When Au-197 Moessbauer spectrometry of AuCrGeS₃ (Cmcm, orthorhombic) is calculated with r²SCAN, the Au quadrupole splitting is -4.36 mm/s, the V_zz(Au) is -41.1 ×10²¹ V/m² and the Au-site field-gradient asymmetry parameter is 0.03.
We ran r2SCAN with HSE06 band edges on lanthanum substituting for barium (La_Ba) in BaTiO₃ (C222₁, orthorhombic) (Wyckoff site 4b, x = 0, y = 0.0, z = 0.25, growth conditions minimizing the defect formation energy) (remark: further charges may be stable) and found that its E_form at the VBM (q = +1) is -2.87 eV.